Computed values

r²SCAN predicts that substitutional Tc on the Ga site in monoclinic Ga2O3 (Ga site with 4 O ligands, mean bond length 1.84 Å, net spin moment 1 μB when the charge is +3 and 2 μB when it is +2, metastable geometry at charge +2) has a mass-weighted displacement ΔQ between the charge states (+3/+2) of 1.99 amu^½ Å and a largest displacement of an atom between the charge states (+3/+2) of 0.09 Å.
rev-vdW-DF2 predicts that CH3C(CH2)CH3 on Ru(10-15) has a shortest bond from adsorbate C to surface Ru of 2.16 Å and a longest C-C bond length within the adsorbate of 1.51 Å.
LAK + defect scattering theory gives off-center substitutional H at the Al site in Ni2Al3 [P-3m1] (Al site, Wyckoff position 2d) (remark: not checked against measurements) a residual resistivity in the dilute limit (averaged over directions) of 11.2 μΩ cm per at.%.
transition-state theory on PBE0-D3(BJ) predicts that the gas-phase reaction BiH2(OtBu) → BiH + tBuOH (remark: not checked against measurements; the products need a change of spin) has a log10 of the high-pressure rate constant in s⁻¹ (200 °C) of -2.6, a log10 of the high-pressure rate constant in s⁻¹ (300 °C) of 0.2 and a log10 of the high-pressure rate constant in s⁻¹ (400 °C) of 2.1.